First-principles data

Crystal  Symmetry  Case  Functional  Remark  Result
diamond cubic silicon  -  interstitial vanadium adjacent to a substitutional Au atom, charge +2, spin 1, about C2v symmetry, nucleus: V with 9 Si at 2.45 to 2.77 Å and 1 Au at 2.75 Å, part of the defect and with the most spin  DFT-HSE06  not checked against measurements  ⁵¹V quadrupolar coupling constant 3.31 MHz; η_EFG 0.40
monoclinic hafnium oxide  -  Hf-site vanadium, charge +2, spin 1/2, about C1 symmetry, nucleus: V with 6 O at 1.73 to 2.25 Å, part of the defect, 2.85 Å from the atom with the most spin  r²SCAN on HSE06 geometries  not checked against measurements; a lower, rearranged state exists  ⁵¹V quadrupolar coupling constant -3.03 MHz
hafnium silicate  I4_1/amd, tetragonal  Hf-site vanadium, charge 0, spin 1/2, about D2d symmetry, nucleus: V with 8 O at 2.05 to 2.17 Å, part of the defect and with the most spin  r²SCAN on HSE06 geometries  not checked against measurements  ⁵¹V quadrupolar coupling constant -12.2 MHz
4H-SiC  P63mc  Mg on Si's site next to vanadium (V, which isn't a vacancy) on Si's site, 4H polytype, charge 0, spin 1/2, on the hexagonal site of Si and the quasi-cubic site of Si, about C1 symmetry, nucleus: V with 4 C at 1.82 to 1.94 Å, part of the defect, 4.98 Å from the atom with the most spin  PBEsol on HSE06 geometries  not checked against measurements  ⁵¹V quadrupolar coupling constant 3.38 MHz
rutile GeO2  P42/mnm  vanadium (V, which isn't a vacancy) on Ge's site, charge 0, spin 1/2, about D2h symmetry, nucleus: V with 6 O at 1.91 to 1.92 Å, part of the defect and with the most spin  DD-PBE0 on HSE06 geometries  not checked against measurements  ⁵¹V quadrupolar coupling constant -10.9 MHz